Calculations on a Ca3La4O9(100) slab (Cc, #9) with r2SCAN yield an E_surf of 1.06 J/m2.